SCAN gives chromium manganese arsenide (CrMnAs2) (space group Pmc2_1, no. 26) a maximum local spin moment of 2.657 μ_B.

GGA-PBEsol gives ordered ZnSe0.5Te0.5 (space group P3m1, no. 156) a calculated energy band gap of 0.35 eV. As measured, ZnSe0.5Te0.5 (alloy, F-43m) has a band gap of 2.12 eV.

GGA-PBE gives 211 MAX phase V2AlC (under biaxial strain of +2% in the (0001) plane) a density of states N(E) averaged over approximately E_F ± 0.2 eV of 0.595 states/eV per atom, a strain energy of 9.452 meV atom⁻¹ and a mean in-plane normal stress in the tension-positive convention of 6.278 GPa.

GGA-PBEsol gives an isolated sheet of manganese iron bromide (MnFeBr4) an a-axis length of 3.713 angstrom, a unit-cell edge length b of 6.477 angstrom, an average nearest-neighbor distance of 2.601 angstrom, a thickness between the outermost atoms of 3.002 angstrom, a shortest Br nearest-neighbour distance of 2.593 angstrom and a longest Br bond length in the first coordination shell of 2.648 angstrom.

PET-OMat-S (machine-learned potential) predicts that nickel mercury selenide (Ni2HgSe3) (space group P-3m1, no. 164) has a heat of formation of -0.26 eV per atom.

r²SCAN predicts that CaSrTi2O6 (space group Pmm2) (+2.25% uniaxial strain along [100]) has a V/N of 11.9 Å^3/atom.

GGA-PBE gives CuPt-ordered In0.5Ga0.5As (space group R3m, no. 160) a V/N of 26.7 Å^3/atom.

r²SCAN gives Pb2TiSnO6 (space group Pmm2) (+3.6% shear strain between [010] and [001]) (remark: doubtful) a directionally averaged hole effective mass (harmonic mean) of 0.672 mₑ.